Formula & Symmetry & Case & Functional & Remark & Computed bandgap [eV] \\
\hline
AgC$_2$N$_3$ & Pnma & (001) biaxial strain, ε = +3% & GGA-PBEsol & - & 3.44 \\
AsSb3S3Te3 & Pm & - & HSE06+D3(BJ) & - & 0.45 \\
Be$_3$Mg$_2$Se$_4$Te & Imm2 & - & HSE & - & 2.35 \\
Mn$_2$LaSiN & Cmcm & +1.5% uniaxial deformation along [100], cell otherwise fixed & HSE & doubtful: the k-points may have missed a band edge, or a crossing of bands & 0.22 \\
iron cobalt nickel germanide Fe$_2$CoNiGe$_8$ & Immm & (010) biaxial strain, ε = -1.6% & HSE12s & - & 0.00 \\
NaSb$_3$O$_4$Br$_2$ & Amm2 & - & LDA & - & 1.45 \\
MoCr$_2$Se$_4$Te$_2$ & P3m1 & P = 1.5 GPa & HSEsol & not the ground state; doubtful & 0.00 \\
Sc3Ga & Immm & - & HSE & - & 0.00 \\